We ran r2SCAN+U with independent particles and HSE06's gap, at long wavelengths on Ni$_3$MnO$_4$ [I4/mmm] (gap: HSE06, wavelength: 589, thickness: 500) and found that its long-wavelength refractive index (IPA) is 2.18 and its independent-particle birefringence Δn in the long-wavelength limit is 0.055.
When Sc2Ge2O7 [Fd-3m] (gap: HSE06, wavelength: 589, thickness: 500) is calculated with r2SCAN with independent particles and HSE06's gap, at long wavelengths, the long-wavelength refractive index (IPA) is 1.99 and the independent-particle birefringence Δn in the long-wavelength limit is 0.000. As measured, Sc2Ge2O7 (C2/m) has a refractive index of 1.847.
We ran r2SCAN with independent particles and HSE06's gap, at long wavelengths on K$_2$TaNbO$_6$ [P4mm] (gap: HSE06, wavelength: 589, thickness: 500) and found that its long-wavelength refractive index (IPA) is 2.13 and its independent-particle birefringence Δn in the long-wavelength limit is 0.063. In the lab, KTa0.5Nb0.5O3 (alloy) shows a refractive index of 2.275 (film, at 488 nm).
We ran r2SCAN+U with independent particles and HSE06's gap, at long wavelengths on Na$_2$Ca$_6$Mn$_8$Si$_{15}$H$_3$O$_{42}$(BO$_3$) [P1] (gap: HSE06, wavelength: 589, thickness: 500) and found that its long-wavelength refractive index (IPA) is 1.70 and its independent-particle birefringence Δn in the long-wavelength limit is 0.033.